crystal & case & functional & remark & core-level O 1s binding-energy shift (relative to the mean line inside the amorphous Al2O3 without the defect) [eV] & initial-state part of the O 1s shift (relative to the mean line inside the amorphous Al2O3 without the defect) [eV] & final-state (screening) part of the O 1s shift (relative to the mean line inside the amorphous Al2O3 without the defect) [eV] \\
\hline
Al2O3/Al0.25Ga0.75N(0001) interface & O atom (bonded to 2 Al at 1.82 to 1.84 Å and 1 Ga at 1.91 Å; 3.7 Å from the defect's centre; 0.9 Å into the amorphous Al2O3 from the interface at the Ga face (0001) of Al0.25Ga0.75N) at interstitial H (charge +1; 0.7 Å into the amorphous Al2O3 from the interface at the Ga face (0001) of Al0.25Ga0.75N) in a stack & PBEsol ΔSCF on HSE06 geometries & atoms' shifts narrowly missed their lab check; one small model of the interface; the glass has partly ordered; a bond of the stack has broken & 0.42 & 0.84 & -0.42 \\